DFT results

Within r2SCAN, Sn2BO3Br [P321, No. 150] is found to have a direction-averaged hole mass mh (harmonic mean) of 1.011 m0. AlCuSeTe [Cc, No. 9] was studied in r2SCAN, where its direction-averaged hole mass mh (harmonic mean) equals 0.357 m0, its VRH shear modulus G equals 29.23 GPa, its E_Hill equals 75.94 GPa, its Poisson's ratio (Voigt–Reuss–Hill average) equals 0.299, its isotropic aggregate VP equals 4.488 km/s and its aggregate shear-wave velocity VS equals 2.403 km/s. Within rev-vdW-DF2, Sn5BaTe6 [C2/m, No. 12] is found to have a direction-averaged hole mass mh (harmonic mean) of 0.123 m0. Within HSE06, a nanosheet of GeBi2S4 [R-3m, No. 166] (2 layers) (remark: doubtful) is found to have a direction-averaged hole mass mh (harmonic mean) of 1.112 m0. Al5InSe5S [Cm, No. 8] was studied in LDA, where its direction-averaged hole mass mh (harmonic mean) equals 0.408 m0. ZnCu2Cl4 [I-42m, No. 121] was studied in r2SCAN, where its direction-averaged hole mass mh (harmonic mean) equals 1.982 m0. Ba2Zn2O2SeTe [P3m1] was studied in PBEsol, where its direction-averaged hole mass mh (harmonic mean) equals 0.322 m0, its VRH shear modulus G equals 23.93 GPa, its E_Hill equals 62.19 GPa, its stiffness matrix element C11 equals 92.82 GPa and its stiffness matrix element C12 equals 47.79 GPa. Within r2SCAN, SrCaGeO4 [Cmcm] (remark: doubtful) is found to have a direction-averaged hole mass mh (harmonic mean) of 1.337 m0.